According to r2SCAN meta-GGA, a neutral vacant N site (site 5 of 6) in ZnAl6SiN8 [Pm, No. 6] (32-atom host supercell, chemical potentials taken from the elemental phases) has a formation energy of 6.43 eV.